{"formula": "AgAu4Hf", "sg": "#12", "xc": "LDA", "density of states within about 0.2 eV of the Fermi level [states/eV per atom]": 0.430}
{"formula": "SnLi2STe2", "sg": "#156", "xc": "LDA", "density of states within about 0.2 eV of the Fermi level [states/eV per atom]": 0.510}